compound; symmetry; functional; shear modulus [GPa]; Young's modulus [GPa]; experiment
orthorhombic Ti6Co5Cu; Immm; r²SCAN; 78; 200; -
orthorhombic Sc2CoP; Amm2; r²SCAN; 69; 170; -
tetragonal RbK2OCl; P4/mbm; r²SCAN+rVV10; 12; 30; -
alpha-AgSbS2; C2/c; r²SCAN+rVV10; 12; 31; -
perovskite LuGaO3; -; r²SCAN; 96; 249; -
orthorhombic GaAlO3; Pna2_1; r²SCAN+rVV10; 93; 244; -
cubic Sc2RhIn; Fm-3m; r²SCAN; 31; 85; -
hexagonal TiTe; P6_3/mmc; r²SCAN+rVV10; 49; 116; -
monoclinic Ga4V2O9; C2/m; r²SCAN+U; 57; 156; -
Cu3AsS4; Pmn21; r²SCAN+rVV10; 37; 97; Cu3AsS4 (phase not stated): shear modulus 47.5 GPa (298 K, ultrasound), Young's modulus 132 GPa (298 K)
tetragonal SrRh2Ge2; I4/mmm; r²SCAN; 60; 147; -
orthorhombic MgFeIr; Imma; r²SCAN; 68; 178; -
hexagonal La3ZnAlS7; P6_3; r²SCAN; 29; 75; -
monoclinic CoMnAs2O6; C2/c; r²SCAN+U; 36; 89; -
La4Ni3Sn8; Pmm2; r²SCAN+rVV10; 41; 104; -
Zr24W7ReN48; Cm; r²SCAN; 82; 214; -
rhombohedral Pb3Te2Br2; R-3m; r²SCAN+rVV10; 13; 34; -
monoclinic Ge3SbTe6; P2_1/m; r²SCAN+rVV10; 14; 35; -
cubic Ti3Zn2O; P4_132; r²SCAN; 101; 248; -
hexagonal Sc3In; P6_3/mmc; r²SCAN; 43; 106; -
trigonal Mn4FeSi3; P-31m; r²SCAN; 89; 221; -
monoclinic Ca2Zn2As3; C2/m; r²SCAN; 38; 94; -
orthorhombic Sr3Pd2O5; Immm; r²SCAN; 62; 157; -
hexagonal Hf6RuPb2; P-62m; r²SCAN; 49; 129; -